Computed values

formula; symmetry; case; theory; result
TaZr3C2Ge2; Cmm2; -; PBE; density of states within about 0.2 eV of the Fermi level 0.524 states/eV per atom
W2MoS6; P3m1, no. 156; (0001)-plane biaxial strain: +1.5%; rVV10; "energy relative to the unstrained cell 6.715 meV/atom; mean in-plane stress, positive in tension 3.784 GPa"